First-principles data

## splitting of Mo(CO)₂* into Mo(CO)* and CO* on the (110) face of molybdenum with preadsorbed carbon at 11.6 × 10¹⁴ cm⁻², 1.12 nm² cell
RPBE//rev-vdW-DF2 results
remark: the layer has a lower arrangement that the search missed; the surface itself rearranges; counts from the reactant's rearranged layer; the search may have missed a lower arrangement of the layer; may include a further rebuilding of the surface; the clean surface's value is doubtful
change in apparent activation energy relative to the clean surface, both measured from the gas phase: 0.04 eV

## SiH₃N(CH₃)₂* → SiH₂N(CH₃)₂* + H* reaction on dmap-precovered (1.9 dmap/nm²) NiSi(111) with Ni/Si termination, 1.54 nm² cell, dmap: 1-dimethylamino-2-propoxide
rev-vdW-DF2 results
remark: this method missed its lab check on clean surfaces' barriers; the layer has a lower arrangement that the search missed; it binds differently on the clean surface; the clean surface's cell may differ in width; the clean surface's value is doubtful
change in apparent activation energy relative to the clean surface, both measured from the gas phase: 0.24 eV

## the reaction Ru(C2H5)Cp(CO)2* → Ru(CH3CH)Cp(CO)2* + H* on Ru(10-15) precovered with 11.8 H per nm², 1.69 nm² cell
RPBE//rev-vdW-DF2 results
remark: it binds differently on the clean surface; the top lies below the separated reactants or products
change in apparent activation energy relative to the clean surface, both measured from the gas phase: 1.06 eV

## bond-breaking step CH₃OH* → CH₃* + OH* on Rh(111) with a pre-adsorbed (Cp) layer of 1.9 nm⁻², 1.57 nm² cell
rev-vdW-DF2 results
remark: this method missed its lab check on clean surfaces' barriers; a lower path, on which other bonds change too, may exist; it binds differently on the clean surface; the clean surface's cell may differ in width
change in apparent activation energy relative to the clean surface, both measured from the gas phase: 0.27 eV

## reaction Ti(CH₃)Cl₃* → TiCl₃* + CH₃* on Si-terminated C54-TiSi₂(111) precovered with 3.7 N(CH₃)₂ per nm², 1.36 nm² cell
optB88-vdW//rev-vdW-DF2 results
remark: the same calculation in rev-vdW-DF2 missed its lab check on clean surfaces' barriers; the barrier may be far too high, as the path may not begin at the reactant's lowest pose; it binds differently on the clean surface
change in apparent activation energy relative to the clean surface, both measured from the gas phase: 0.94 eV

## reaction Ni(iPr-amd)2* → Ni(iPr-amd)* + iPr-amd* on Al/Ni-terminated NiAl(110) precovered with 12.2 Al per nm², 1.64 nm² cell, iPr-amd: N,N'-diisopropylacetamidinate
rev-vdW-DF2 results
remark: this method missed its lab check on clean surfaces' barriers; the saddle has no imaginary mode on a rigid slab; the surface itself rearranges; the clean surface was searched harder than the layer; it binds differently on the clean surface
change in apparent activation energy relative to the clean surface, both measured from the gas phase: -1.38 eV

## reaction HCOOH* → HCO* + OH* on Ir(111) precovered with 2.5 Me-amd per nm², 1.61 nm² cell, Me-amd: N,N'-dimethylacetamidinate
rev-vdW-DF2 results
remark: this method missed its lab check on clean surfaces' barriers; it binds differently on the clean surface; the clean surface's cell may differ in width
change in apparent activation energy relative to the clean surface, both measured from the gas phase: -0.09 eV

## decomposition of SiH₂I₂* to SiH₂I* + I* over silicon-terminated NbSi₂(101̄2) with preadsorbed fluorine (16.3 atoms/nm²), 1.53 nm² cell
optB88-vdW//rev-vdW-DF2 results
remark: the same calculation in rev-vdW-DF2 missed its lab check on clean surfaces' barriers; the layer has a lower arrangement that the search missed; the surface itself rearranges; the layer rearranges into a higher form than its reference, and a lower one may exist; may include a further rebuilding of the surface; only an estimate, as no saddle converged; it binds differently on the clean surface
change in apparent activation energy relative to the clean surface, both measured from the gas phase: 3.27 eV

## the reaction SiH2I2* → SiHI2* + H* on Ru/Si-terminated CsCl-type RuSi(110) precovered with 2.1 tmm per nm², 0.97 nm² cell, tmm: trimethylenemethane
optB88-vdW//rev-vdW-DF2 results
remark: the same calculation in rev-vdW-DF2 missed its lab check on clean surfaces' barriers; the surface itself rearranges; the layer rearranges into a higher form than its reference, and a lower one may exist; the barrier may be too low, as DFT didn't follow the whole path; the clean surface's value is doubtful
change in apparent activation energy relative to the clean surface, both measured from the gas phase: 0.22 eV

## cleavage of Co(CH₂CHCH₂)(CO)₃* into Co(CH₂CHCH)(CO)₃* + H* on a CoSi₂(111) slab terminated by Si and pre-covered by 2.7 N(CH₃)₂ per nm², 1.49 nm² cell
RPBE//rev-vdW-DF2 results
remark: it binds differently on the clean surface
change in apparent activation energy relative to the clean surface, both measured from the gas phase: 0.53 eV